## Pr3Al3V2O12 in Ia-3d, neutral Al vacancy, Al-rich
r²SCAN results
formation energy: 4.58 eV